Simulation summary

As measured, MnCl2 (trigonal, R-3m) has a Curie-Weiss temperature of -3.3 K. At the r2SCAN+U+rVV10 fit to orders level, MnCl2 (space group I-42d) shows a spin-wave bandwidth (total-energy mapping method) of 20 meV, a Curie-Weiss temperature from energy mapping of -199 K and a magnon velocity from energy mapping of 8.6 km s⁻¹.